## elemental silicon-I, As-C pair (As<sub>Si</sub>–C<sub>i</sub>), charge 0, spin 1/2, about Cs symmetry, nucleus: Si with 1 C at 1.86 Å and 3 Si at 2.32 to 2.43 Å, 1.86 Å from the atom with the most spin
PBEsol on HSE06 geometries results
remark: sensitive to the k-mesh
atomic spin population (Voronoi partitioning): 0.022 electrons

## amorphous mixed oxide of indium, gallium and zinc in the atomic proportions 1:2:1, Ga atom (bonded to 4 O at 1.80 to 1.85 Å) (the lower in coupling of 2 such), defect-free, melt-quenched sample 3
LAK on r²SCAN geometries results
remark: such values missed their lab check; a learned potential made the glass
⁷¹Ga NMR quadrupolar coupling parameter C_Q: -11.8 MHz

## gas-phase reaction CH2CCH2 → CH2CCH + H
optB88-vdW//PBE0-D3(BJ) results
heat of reaction, ΔH, at 298 K: 377.3 kJ mol⁻¹

## In_Ni in δ-Ni<sub>2</sub>Si(100) (Ni-terminated, 0.7 Å below the surface), unit cell with b < a < c, In leaves the site during geometry optimization
r²SCAN+rVV10 on rescaled rev-vdW-DF2 geometries results
remark: the same calculation in rev-vdW-DF2 missed its lab check on pure metals; the clean slab may be magnetic
E<sub>f</sub>(In_Ni) vs. InH<sub>3</sub>(g) − 3/2 H<sub>2</sub>(g) and FM solid Ni: -2.05 eV

## BH adsorbed on Mo(111)
optB88-vdW//rev-vdW-DF2 results
remark: the same calculation in rev-vdW-DF2 missed its lab check
ΔE<sub>form</sub> (ref. BH<sub>3</sub>(g) and H<sub>2</sub>(g)): -1.65 eV

## the gas-phase reaction WOF → WF + O
ωB97M-V//PBE0-D3(BJ) results
remark: not checked against measurements
heat of reaction, ΔH, at 298 K: 730.7 kJ mol⁻¹

## non-crystalline InGaZnO<sub>4</sub>, O atom (bonded to 2 Ga and 1 Zn; 2.41 Å from the defect) at interstitial H (charge -1; as H on metal; nearest metals Ga at 1.8 Å, In at 2.0 Å, Zn at 2.3 Å, Ga at 2.9 Å and In at 3.2 Å)
LAK on r²SCAN geometries results
remark: such values missed their lab check; a learned potential made the glass; usually not the lowest form at this charge; includes a lasting rearrangement of the glass
¹⁷O QCC (C_Q): 5.52 MHz

## monoclinic zirconium oxide, vacancy-H pair (Va<sub>Zr</sub>–H<sub>i</sub>), defect charge of -3
r²SCAN results
remark: such values missed their lab check
initial-state O 1s core-level binding energy shift relative to the pristine crystal for an atom 3.1 Å from the defect center: -0.96 eV
initial-state O 1s BE shift vs. the perfect crystal (avg. of 2 atoms, 3.4 Å from defect center): -0.41 eV
initial-state O 1s core-level binding energy shift relative to the pristine crystal for an atom 3.8 Å from the defect center: -0.36 eV

## fluorinated β-Ga2O3(010), with 11.6 F per nm², reaction Ga(dmae)* + F* + Hdmae(g) → Ga(dmae)2* + HF(g) (dmae = 2-dimethylaminoethoxide) at a top Ga atom (originally bonded to 3 F and 2 O), 1.37 nm² cell
ωB97M-V//r²SCAN+rVV10 results
remark: not checked against measurements; a state may be metastable; the surface is metastable, as it has a lower form
ΔE of ligand uptake: -0.73 eV

## gas-phase dissociative electron attachment e⁻ + Zr(iPr)(OMe)3 → Zr(iPr)(OMe)2⁻ + OCH3
B2GP-PLYP-D3(BJ)//ωB97X-D3(BJ) results
remark: not checked against measurements
thermodynamic threshold energy at 0 K: 4.83 eV

## α-trisilicon tetranitride [P31c, no. 159], O on the N site, at the 6c position, 3 × Si at ⟨d⟩ = 1.73 Å
HSE results
remark: the host's gap may be too narrow; this method missed its lab check
(+/−) transition level above the valence band: 4.11 eV
(+/−) transition level below the conduction band: 2.02 eV

## the gas-phase reaction InH3(SMe2) → InH3 + Me2S
a collision-limit estimate on ωB97M(2)//PBE0-D3(BJ) results
remark: not checked against measurements
log10 of the upper-bound first-order rate constant (s⁻¹) in the high-pressure limit at 200 °C: 9.2
log10 of the upper-bound first-order rate constant (s⁻¹) in the high-pressure limit at 300 °C: 10.5
log10 of the upper-bound first-order rate constant (s⁻¹) in the high-pressure limit at 400 °C: 11.3

## C11b MoSi2(110) with a flat, clean surface, simulation cell covering 142 Å² of surface
LAK + Boltzmann transport results
remark: the same calculation in r2SCAN missed its lab check on pure metals
complement of the specularity parameter, 1 - p (0 for specular scattering): 0.000
surface-scattering contribution to the resistivity–thickness product per surface, thick-film limit, averaged over current directions: 0.00 μΩ cm nm
Δρ·d per surface, thick-film limit, I ∥ [1-10]: 0.00 μΩ cm nm
Δρ·d per surface, thick-film limit, I ∥ [001]: 0.00 μΩ cm nm
diffuse scattering fraction 1 - p before relaxation (0 for specular scattering): 0.000
Δρ·d per surface, thick-film limit, p = 0: 105.72 μΩ cm nm

## Si-terminated C49-TiSi<sub>2</sub>(021) (lattice parameters a < c < b) covered with atomic carbon, surface cell area 1.36 nm²
RPBE//rev-vdW-DF2 results
remark: not checked against measurements; the surface itself rearranges
average formation energy per adsorbate at a coverage of 9.6 nm⁻², relative to gas-phase CH<sub>4</sub> and H<sub>2</sub>: 2.28 eV
average formation energy per adsorbate at a coverage of 11.1 nm⁻², relative to gas-phase CH<sub>4</sub> and H<sub>2</sub>: 2.36 eV

## Cl-atom loss on electron ionization of gaseous OsO<sub>2</sub>Cl<sub>2</sub> (products: OsO<sub>2</sub>Cl⁺ + Cl + 2 e⁻)
PBE0-D3(BJ)//ωB97X-D3(BJ) results
remark: not checked against measurements
thermodynamic threshold energy at 0 K: 12.47 eV

## cubic gallium(III) arsenide, Zr on the Ga site, N<sub>defect</sub> = 1e20 cm^-3, charge state +1, free-carrier scattering omitted
PBEsol (partly with r²SCAN force constants) + T-matrix and Boltzmann transport results
remark: the same calculation in r2SCAN missed its lab check on dopants that give free carriers; the defect's scattering is probably a little low; from a small supercell, whose images affect the defect strongly
phonon thermal conductivity at room temperature with mean free paths limited to 20 nm by boundary scattering: 4.63 W/m-K
phonon thermal conductivity at room temperature with mean free paths limited to 100 nm by boundary scattering: 8.39 W/m-K
phonon thermal conductivity at room temperature with mean free paths limited to 1000 nm by boundary scattering: 13.5 W/m-K

## Li–Mn pair (neutral atoms, isolated), lowest unrestricted SCF solution located
scalar-relativistic MP2 results
remark: unlike r2SCAN's
N↑ − N↓ at 0.45 Å separation: 2
N↑ − N↓ at 0.5 Å separation: 2
N↑ − N↓ at 0.6 Å separation: 2
N↑ − N↓ at 0.7 Å separation: 2
N↑ − N↓ at 0.8 Å separation: 2
N↑ − N↓ at 0.9 Å separation: 2

## slab model of the orthorhombic Pbcn HfO<sub>2</sub> (110) surface (free-standing, 4 cation layers), Miller indices referred to a 4.9 × 5.7 × 5.2 Å cell, 2 H<sub>2</sub>O adsorbed per 39 Å² surface cell on each side
LDA on r²SCAN+rVV10 geometries results
remark: the same calculation in r2SCAN+rVV10 missed its lab check
γ<sub>surf</sub> (mean of both faces, relative to the crystal and free H2O at 0 K): -0.18 J m⁻²
energy of adsorption on the initially bare film, per H<sub>2</sub>O (negative when energetically favoured): -2.207 eV

## (2×1)-reconstructed Si<sub>0.5</sub>Ge<sub>0.5</sub>(100) with each dimer atom capped by one H, reaction AsH3 → AsH2* + H* (opening one of the surface's Si-Ge bonds), 10 Pa gas pressure, 1.22 nm² cell
transition-state theory on rev-vdW-DF2//r²SCAN+rVV10 results
remark: this method missed its lab check on sticking probabilities; one random arrangement of the alloy
log10(r<sub>net</sub> / s⁻¹) per site at 150 °C, competing reactions neglected: -17.4
log10(r<sub>net</sub> / s⁻¹) per site at 250 °C, competing reactions neglected: -13.9
log10(r<sub>net</sub> / s⁻¹) per site at 350 °C, competing reactions neglected: -11.4
log10(r<sub>net</sub> / s⁻¹) per site at 450 °C, competing reactions neglected: -9.7

## otherwise chlorine-covered germanium (001)-(2×1) surface, reaction Si2H6(g) → SiH3* + SiH3* (dissociative adsorption) at the two atoms of one dimer (bare Ge and bare Ge), 2.56 nm² surface cell
r²SCAN+rVV10 results
R_Si–Ge (product, shorter of two bonds formed): 2.39 Å
final-state Si–Ge bond length (longer of the two bonds formed): 2.39 Å

## CuAl [C2/m, no. 12], vacancies created by randomly removing Al atoms, defect-to-lattice-site ratio 3.0:100, corresponding to 6% of the aluminum positions
GGA-PBEsol results
DOS at E<sub>F</sub>: 0.21 states/(eV atom)

## polar orthorhombic (Pca21) HfO2 with Sc on 3.12% of the cation sites and H on 1.56% of the anion sites, stress-free, one quasi-random Hf31ScO63H cell
r²SCAN results
remark: not checked against measurements
orientationally averaged ε<sub>∞</sub>: 4.71

## the Σ37 (743)[-111] symmetric tilt grain boundary in CsCl-type NiAl
PBEsol + Landauer transport results
remark: the same calculation in r2SCAN missed its lab check on pure metals' clean boundaries; a lower structure may exist; may depend on the cell's size
RA: 0.414 fΩ m²
R̄: 30.3 %
Landauer conductance per unit area: 0.7327 ×10¹⁵ S/m²

## non-crystalline Ga-Zn oxide of metal composition Ga:Zn = 1:1, Ga atom (neighbours O at 1.81, 1.81, 1.86 and 1.92 Å; nearest metal Zn at 2.95 Å; 4.54 Å from the defect) at an O vacancy (charge +1; the missing O was bonded to 2 Ga and 1 Zn; nearest metals Ga at 1.7 Å, Ga at 1.9 Å, Zn at 2.6 Å, Zn at 2.8 Å and Ga at 3.3 Å)
LAK on r²SCAN geometries results
remark: not checked against measurements; a learned potential made the glass; it may ionize in a larger cell; the isotropic part lacks core polarization; this form is never the stable one in HSE06
isotropic hyperfine coupling a<sub>iso</sub> of gallium-69: 84.0 MHz
⁶⁹Ga principal HFCC (smallest in magnitude): 80.0 MHz
intermediate-magnitude principal value of the ⁶⁹Ga hyperfine tensor: 80.0 MHz
gallium-69 principal hyperfine parameter A of largest magnitude: 92.0 MHz

## SiO<sub>2</sub>/Si(001) interface (model 2), Si dangling bond (backed by three Si, a model of the Pb1 centre) near the interface, depth in Si = 1.1 Å, relative to interface 2
r²SCAN results
remark: one site in one model; shallow levels aren't counted
stable defect charge state q from VBM to CBM of Si: 0.00 e

## anatase titania, N-H pair (N<sub>O</sub>–H<sub>i</sub>), charge state 0, Cs symmetry
RPBE at r²SCAN's lattice results
H···A distance (A = nearest acceptor faced by the defect H, here O): 2.214 Å
N–H bond length at the defect: 1.030 Å

## bare Co(0001) surface, ordered monolayer of the carboxylic acid C7H6O2 (R-COOH → RCOO* + ½ H2, R = phenyl), 3.17 molecules/nm², 1 per cell
optB88-vdW on rev-vdW-DF2 geometries results
remark: this kind of calculation missed its lab check; such changes were mostly too negative; noisy by about 0.05 eV
Φ<sub>coated</sub> − Φ<sub>uncoated</sub>: -1.47 eV

## non-crystalline In-Ga oxide of metal composition In:Ga = 1:1, O atom (neighbours Ga at 1.84 Å (which has 4 O), Ga at 1.85 Å (4 O), In at 2.12 Å (6 O)), non-defective cell, melt-quench realization 1, spectrum broadened by 1 eV, photon energies calibrated using the experimental ZnO peak
r²SCAN with a full core hole results
remark: not checked against measurements; a learned potential made the glass
O K-edge σ<sub>abs</sub> at peak 1 of 3: 0.78 Mb
O K-edge XAS intensity at the top of peak 2 of 3 (as a cross section): 0.93 Mb
O K-edge XANES peak cross-section (peak 3 of 3): 0.89 Mb

## TiO<sub>2</sub>:Ge (rutile, 1 Ge_Ti in 8 f.u.), space group C2/m, zero stress
r²SCAN+rVV10 results
remark: not checked against measurements
O contribution to the valence band maximum: 0.98
titanium character of the conduction-band-edge states: 0.91
oxygen character of the conduction-band-edge states: 0.06

## Lu<sub>4</sub>Ni<sub>13</sub>C<sub>4</sub> [Cmmm, no. 65], relaxed using the r2SCAN functional, c the shortest axis and b the longest
GGA-PBEsol results
Sharvin conductance per unit area through the (001) plane: 0.269 ×10¹⁵ S/m²
Sharvin conductance per unit area through the (100) plane: 0.288 ×10¹⁵ S/m²
Sharvin conductance per unit area through the (010) plane: 0.308 ×10¹⁵ S/m²
Sharvin conductance per unit area through the (110) plane: 0.321 ×10¹⁵ S/m²
Sharvin conductance per unit area through the (101) plane: 0.275 ×10¹⁵ S/m²
Sharvin conductance per unit area through the (011) plane: 0.286 ×10¹⁵ S/m²

## dissociative electron attachment to gas-phase AlF(OH)<sub>2</sub> yielding Al(OH)<sub>2</sub>⁻ + F
r²SCAN-D4//ωB97X-D3(BJ) results
remark: not checked against measurements
thermodynamic threshold energy at 0 K: 5.36 eV

## ZrSiO4 [I41/amd], La on Si's site
HSE results
nearest-neighbour distance d<sub>NN</sub> of La (neighbour: O), charge -1: 2.13 Å
magnitude of the La displacement from its lattice site for defect charge -1: 0.80 Å